Simulation summary

Calculations on hexagonal MoSbBr [P-6m2] (at 2 GPa) with DFT-LDA yield a near-Fermi-level density of states (DOS, window half-width ≈ 0.2 eV) of 1.002 states/eV per atom.
Calculations on CdZnS2 [Cm] (+0.5% uniaxial strain along [001]) with HSE06@PBE yield a calculated lowest direct band-gap energy E_dir of 2.523 eV.